| Compound | Symmetry | Method | Result |
|---|---|---|---|
| monoclinic Rh2 Zr1 | #12 | r²SCAN | interband ε2 (3 eV) 22; interband ε2 (5 eV) 14 |
| orthorhombic Ni3 Rh2 | #71 | r²SCAN | computed band gap 0.00 eV |